DFT results

Within DFT (PBEsol), a step kink (step edge ∥ [011]) on the (100) surface of iridium (Ir) (Fm-3m, #225) (unreconstructed kinked (11 -2 1) surface with 9.9 Å terraces and a kink every 8.1 Å, mean over Ir sites with CN = 10 (r_cut = 3.25 Å)) is found to have an outward relaxation perpendicular to the vicinal surface relative to the bulk-terminated position of 0.04 angstrom, a mean bond-length relaxation (d − d_bulk)/d_bulk of -0.6 % and a centre of the occupied d band (εd − EF) of -3.40 eV.

The reaction Si-H + H2 → Si-H + H2 of one molecule with one Si-H bond in hydrogenated amorphous silicon carbide (a-SiC:H, 42 at.% H, Si40C44H60 cell) (cleavage of one 1.47 Å bond chosen for a low-lying transition state, between an attacked Si bonded to 1 H and 3 C and a leaving H bonded to 1 Si) was studied in r2SCAN+rVV10 (remark: the glass is a bond-switching model; an exchange, so it measures only a rearrangement of the glass), where its zero-point vibrational energy correction to ΔE_rxn (from the separated molecule and glass, by-product taken out to the gas phase) equals 0.00 eV.

solid Os2(C5HF6N2)2(CO)6 (C5HF6N2 has SMILES FC(F)(F)c1cc(C(F)(F)F)[n-]n1) (molecular crystal, space group P-421m, Z = 2 in the primitive cell) was studied in rev-vdW-DF2, where its mean r(Os–C) equals 1.920 angstrom, its mean r(Os–N) equals 2.134 angstrom, its mean bridged Os-Os distance equals 2.788 Å, its shortest O···C contact between neighbouring molecules equals 3.16 angstrom, its shortest O···N contact between neighbouring molecules equals 3.06 angstrom and its shortest intermolecular d(F···F) equals 2.92 angstrom.

Within r2SCAN+rVV10, bulk cubic P-43m ZrO2 (remark: not checked against measurements) is found to have a volume per cation of 33.24 Å³ and an energy with respect to the bulk monoclinic (P21/c) phase of 88.4 meV per cation.

A surface O atom (bonded to 3 Ge; 3.1 Å below the surface's top heavy atom; one of 6 alike) of fluorinated rutile GeO2(110), with 5.6 terminal F and 5.6 bridging F per nm² was studied in HSE06 ΔSCF on r2SCAN+rVV10 geometries (remark: its lab check passed, but had no case like this), where its O 1s binding energy (referenced to the vacuum level, calibrated to one measured line) equals 539.86 eV and its O 1s binding energy shift relative to the substrate peak equals 0.44 eV.

the fcc Cu(111) / D022 Al3Ta(112) junction (listed bottom to top, common cell with 15:3 surface unit cells, peak strain 2.4%, successive crystals' close-packed directions rotated 11°) was studied in DFT (PBEsol) (remark: the same calculation in r2SCAN missed its lab check; an idealized interface), where its work of adhesion of Al3Ta on Cu equals 3.08 J m⁻².

Within DFT (r2SCAN), a complex of magnesium replacing aluminum and a nitrogen-site vacancy in aluminum nitride (AlN) (charge state 0) (remark: the vacancy's electrons may be shared out unevenly) is found to have an Al Bader charge averaged over 2 atoms of the type with the lower signed value among 2 types 2.4 Å from the defect center of 1.79 e, a q_Bader(Al) for one atom 2.4 Å from the defect center (higher of 2 distinct values at this distance) of 1.99 e, a q_Bader(N) averaged over 3 atoms 2.5 Å from the defect center of -2.37 e, an atoms-in-molecules (AIM) charge of one nitrogen atom 2.9 Å from the defect's center of -2.41 e, a q_Bader(N) averaged over 2 atoms 3.2 Å from the defect center of -2.40 e and a q_Bader(Al) averaged over 2 atoms 3.2 Å from the defect center of 2.40 e.

Within LDA on r2SCAN+rVV10 geometries, a shorted capacitor of polar (Pca21) Hf0.5Zr0.5O2 (001) between Mo(110) electrodes (8 cation planes thick, ordered alloy, bcc Mo strained to fit the film, abrupt single-domain model, polarization counted from cubic fluorite, with Ta in place of all the outermost cations and 1/2 O added for each outermost cation at its top interface, polarized toward the top interface) (remark: the same calculation in HSE06 missed its lab check) is found to have an EC − EF at the interface that the polarisation points away from of 1.33 eV, an n-type SBH (polarization into the interface) of 1.00 eV, a p-type Schottky barrier with polarisation pointing away from the interface of 2.65 eV and a hole injection barrier at the electrode to which the polarization points of 2.99 eV.

Within rev-vdW-DF2, MoOCl4 adsorbed on the Mo(110) surface precovered with 5.3 × 10^14 H atoms/cm² (surface cell area 1.12 nm²) (remark: this method missed its lab check on clean surfaces; an adsorbed state may be short-lived; it may split as it lands) is found to have an adsorption energy, with more negative values meaning stronger binding of -5.84 eV and an adsorption energy relative to that on the clean surface (positive = destabilized) of 0.24 eV.

Within r2SCAN+rVV10, MoCl5 adsorbed on a full inhibitor layer of aniline (bound by aniline + OH* → C6H6N* + H2O; 4.5 per nm²) on OH-terminated amorphous Al2O3 (7.2 OH nm⁻²) (1.11 nm² supercell) (remark: not checked against measurements; one patch of a glass that a learned potential made; the slab has a lower form) is found to have a molecular adsorption energy (negative if bound) of -0.64 eV.

Within DFT (r2SCAN), Ge replacing N at the I1 fault, (0001) plane, in gallium nitride (GaN) (P6_3mc, #186) (charge state -1) is found to have a Bader charge on Ge at the site closest to the fault plane of -0.80 e, a shortest interatomic distance from Ge at the site adjacent to the fault plane (closest site) of 2.21 angstrom, a Bader charge of Ge far from the fault of -0.81 e and a nearest-neighbor distance of Ge far from the fault of 2.21 angstrom.

A complex of carbon replacing oxygen and a hydrogen interstitial in monoclinic hafnium oxide (P2_1/c, #14) (charge +3, on the O site with 3 Hf at 2.04 to 2.14 Å, atom: Hf with 6 O at 2.04 to 2.17 Å and 1 C at 2.35 Å, 2.2 Å from the defect) was studied in HSE06 ΔSCF on r2SCAN geometries (remark: such values missed their lab check, which had only other elements; the frozen core may make Hf's shifts 10 to 20% too large), where its Hf 4f XPS chemical shift relative to the defect-free host equals 0.71 eV.

Within ωB97M-V//r2SCAN+rVV10, the reaction Mo(CO)5* + H2 → Mo(CO)4(H2)* + CO on OH-terminated amorphous SiO2 (4.1 groups/nm²) with Mo(CO)5* from Mo(CO)6 adsorption (CO given off as the byproduct) (1.45 nm² supercell) (remark: not checked against measurements; a higher saddle may lie on the way; an unconfirmed saddle; one patch of a glass that a learned potential made; the slab has a lower form) is found to have a ΔE‡ (from the adsorbed state) of 0.97 eV and a ΔE‡ relative to the separated reactants of 0.91 eV.

An In atom (neighbours O at 2.04, 2.05, 2.05, 2.24 and 2.51 Å; nearest metal Ga at 3.22 Å; 2.28 Å from the defect) at an O vacancy (charge +2; the missing O was bonded to 3 In and 1 Zn; nearest metals In at 2.3 Å, In at 2.7 Å, Zn at 2.7 Å, In at 2.8 Å and In at 3.4 Å) in amorphous In-Ga-Zn oxide (In:Ga:Zn = 5:1:3) was studied in DFT (r2SCAN) (remark: such values missed their lab check, which had only other elements; a learned potential made the glass; includes a lasting rearrangement of the glass), where its ¹¹⁵In C_Q equals 362 MHz and its electric-field-gradient (EFG) asymmetry η equals 0.59.

Within DFT (r2SCAN), an In atom (bonded to 5 O; 3.86 Å from the defect) at an O vacancy (charge +2; the missing O was bonded to 2 In, 1 Ga and 1 Zn; nearest metals Ga at 1.7 Å, Zn at 2.1 Å, In at 2.4 Å, In at 2.5 Å and In at 3.5 Å) in amorphous mixed oxide of indium, gallium and zinc in the atomic proportions 2:3:1 (remark: such values missed their lab check, which had only other elements; a learned potential made the glass; includes a lasting rearrangement of the glass) is found to have a ¹¹⁵In C_Q of 320 MHz and an electric-field-gradient (EFG) asymmetry η of 0.63.

Within DFT (PBEsol), chlorine replacing copper in Cu3Al (Pmmn, #59) (Cu 2b site, a < b) (remark: not checked against measurements) is found to have a formation energy relative to the most stable Cl site in the extreme Cu-rich limit, where a native defect has zero formation energy of 0.36 eV, a formation energy relative to the most stable Cl site in the extreme Al-rich limit, where a native defect has zero formation energy of 0.00 eV and a ΔEf relative to the most stable Cl site (midpoint chemical potentials) of 0.00 eV.

an isolated neutral Se–Cd atom pair (zero of energy at infinitely separated atoms, lowest electronic state obtained) was studied in scalar-relativistic LDA (remark: not checked against measurements), where its pair potential V(r) at r = 0.3 Å equals 9867.3 eV, its pair potential V(r) at r = 0.35 Å equals 6645.5 eV, its pair potential V(r) at r = 0.4 Å equals 4700.6 eV, its pair potential V(r) at r = 0.45 Å equals 3328.1 eV, its pair potential V(r) at r = 0.5 Å equals 2374.9 eV and its pair potential V(r) at r = 0.6 Å equals 1312.4 eV.

Within transition-state theory on optB88-vdW//r2SCAN+rVV10, tetrakis(ethylmethylamido)hafnium adsorbed on a full inhibitor layer of ethanol (bound by EtOH → C2H5O* + ½ H2; 4.7 per nm²), less one molecule per cell, on clean Cu(111) surface (1.48 nm² supercell) (remark: not checked against measurements; with estimated vibrations) is found to have an Arrhenius desorption activation energy of the intact molecule at 250 °C of 1.12 eV, a log10 of the first-order rate constant for molecular desorption in s⁻¹ at 150 °C of 7.1, a log10 of the first-order rate constant for molecular desorption in s⁻¹ at 250 °C of 9.7 and a log10 of the first-order rate constant for molecular desorption in s⁻¹ at 350 °C of 11.4.

a freestanding (100)-oriented monoclinic Hf0.5Zr0.5O2 (P21/c) thin film with a thickness of 6 cation layers (alternating Hf/Zr planes, 1 extra O in peroxide form per face per 27 Å² cell) was studied in HSE06 on r2SCAN+rVV10 geometries (remark: not checked against measurements), where its specific surface energy (mean of both faces, relative to the crystal and free O2 at 0 K) equals 2.06 J m⁻², its energy above the monoclinic bulk (space group P21/c), with O2 referenced to the free molecule at 0 K equals 587.3 meV per cation, its oxygen adsorption energy E_ads per adatom in the peroxo configuration, with respect to the clean film and O2 (exothermic if negative) equals 0.587 eV, its abs(E_vac(top face) − E_vac(bottom face)) equals 0.99 eV and its change in ionization potential relative to the bare film (from the bulk VBM, averaged over both surfaces) equals 0.63 eV.

Within HSE06+rVV10 on r2SCAN+rVV10 geometries, 1T-PtS2 monolayer, free-standing, with adjacent upper-face and lower-face S vacancies at minimum separation and one Pb atom (remark: not checked against measurements; the empty opening is metastable) is found to have a through-plane migration barrier across the sheet from the landing site of 1.82 eV.

Within r2SCAN with semicore states, an O atom (bonded to 2 Ga and 1 Zn at 1.84 to 1.99 Å) in melt-quenched amorphous InGaZnO4 (quench rate 270 K/ps) (pristine structure from quench run 8) (remark: such values missed their lab check; a learned potential made the glass) is found to have a ¹⁷O quadrupole coupling C_Q (eQV_zz/h) of 4.35 MHz.

Within rev-vdW-DF2//r2SCAN+rVV10, SiMe3F adsorbed on Si(100)-(2×1), with one H on each dimer atom (coverage 0.85 per nm², intact) (remark: not checked against measurements) is found to have an Ead (negative values indicate attraction to the surface) of -0.33 eV.

the reaction ring-C6* → chain-C6* on Si-terminated IrSi(011) (axes b < a < c) (chain-C6: a chain of bare carbon atoms, ring-C6: a ring of bare carbon atoms) was studied in harmonic transition-state theory on optB88-vdW//rev-vdW-DF2 (remark: the same calculation in rev-vdW-DF2 missed its lab check on barriers), where its log10 k_fwd (s⁻¹) at 200 °C equals 5.3, its log10 k_fwd (s⁻¹) at 300 °C equals 6.8, its log10 k_fwd (s⁻¹) at 400 °C equals 7.8 and its log₁₀ of the backward rate constant kb (s⁻¹) at 300 °C equals 1.7.

Within B3LYP-D4/C-PCM, the intermediate in the aqueous cleavage of the Si-F bond of Si(SiH3)3-F (a cluster model of silicon after a halogen's etch) by water (helped by HF) (3 further explicit waters, etchant at 1 mol/L, associative path; at this point: adduct) is found to have a Si-F bond distance (bond to the leaving group) of 1.750 angstrom, an internuclear separation R(Si–O) of the new bond of 2.345 angstrom and a ∠(new ligand–central atom–leaving group) of 179 deg.

Within r2SCAN+rVV10 with HSE06 band edges, yttrium replacing antimony in rhombohedral antimony telluride (chemical potentials referenced to the elemental phases) (remark: an unsure finite-size correction; not checked against measurements) is found to have an energy of defect formation with the Fermi level at the gap centre of -3.62 eV and a favoured charge state with the Fermi energy at the middle of the band gap of 0.00 e.

Within DFT (r2SCAN), antimony replacing magnesium in sellaite (magnesium fluoride) is found to have a dNN(Sb–F) at q = +3 of 1.89 angstrom, a displacement of Sb from the lattice site in charge state +3 of 0.00 angstrom, a dNN(Sb–F) at q = +2 of 2.01 angstrom, a displacement of Sb from the lattice site in charge state +2 of 0.01 angstrom, a dNN(Sb–F) at q = 0 of 2.18 angstrom and a displacement of Sb from the lattice site in charge state 0 of 0.03 angstrom.

Within optB88-vdW//rev-vdW-DF2, the reaction SiH4* → SiH3* + H* on Si-terminated C54-TiSi2(111) precovered with 4.4 CH3CH(CH3)O per nm² (1.36 nm² cell) (remark: the same calculation in rev-vdW-DF2 missed its lab check on clean surfaces' barriers; the layer has a lower arrangement that the search missed; the surface itself rearranges; counts from the reactant's rearranged layer; the top may be too high, as its layer is in a higher form than the reactant's; the search may have missed a lower arrangement of the layer) is found to have an Ea,app (from the gas-phase reactant) of 0.67 eV.

the aqueous oxidation of the Si-Si bond of SiH-Si across the dimer of a nine-atom cage cut from Si(100) and capped with H (a cluster model of silicon) by HO2⁻ (3 addl. explicit H2O, 1 M etchant, alt. path (not lowest found), stepwise oxidation) was studied in ωB97M-V/SMD//B3LYP-D4 (remark: this method missed its lab check), where its overall free-energy barrier ΔG‡ (25 °C, largest climb from the reactants or any earlier minimum) equals 47.4 kJ/mol.

Within DFT (r2SCAN), trivalent Si center back-bonded to two N atoms and one O atom near the Si(001)/Si2N2O interface (3.4 Å into the amorphous Si2N2O from interface 2, total charge 0, reaction: Si-H + H′2 → Si-H′ + HH′) (remark: one path at one site in one model; not checked against measurements) is found to have an IS energy vs. isolated neutral passivated site + H2(g) of 0.31 eV, an energy of the transition state with respect to a lone neutral passivated site and a free H2 molecule of 2.64 eV and a FS energy vs. lone neutral passivated center and H2(g) of 0.31 eV.

the gas-phase dissociative ionization e⁻ + AlMe2(OAc) → AlMe2⁺ + OAc + 2 e⁻ was studied in r2SCAN-D4//ωB97X-D3(BJ) (remark: not checked against measurements), where its thermochemical onset at 0 K equals 11.87 eV.

the aqueous cleavage of the Hf-O bond of Hf(OH)3-OHf(OH)3 (a cluster model of HfO2) by HF2⁻ (2 further explicit waters, etchant at 1 mol/L, a path on which the metal first binds the new group) was studied in ωB97M-V/SMD//B3LYP-D4 (remark: this method missed its lab check; includes the metal's uptake of water; the metal may hold too few waters; forms with a further bridge, which can be much lower, were left out), where its electronic energy of the third intermediate relative to the separated reactants (with the bond whole and a new group other than water on the metal) equals -253.9 kJ/mol, its electronic energy of the fourth transition state (Hf–O bond breaking) with respect to the isolated reactants equals -194.4 kJ/mol and its electronic energy change from the isolated reactants to the product complex equals -199.9 kJ/mol.

wurtzite GaN with Ca on 8.33% of the cation sites and Hf on 8.33% of the cation sites ((0001) film at 0% biaxial strain, one quasi-random Ga40Ca4Hf4N48 cell) was studied in DFT (r2SCAN) (remark: not checked against measurements), where its ε⊥^S (static, E ⊥ c) equals 10.37 and its c-axis static dielectric constant, strain-clamped equals 12.35.